Computed values

orthorhombic Sr2ZnBiAs (No. 36)
functional: PET-OMat-S+D3(BJ) (machine-learned potential)
heat of formation: -0.8 eV/atom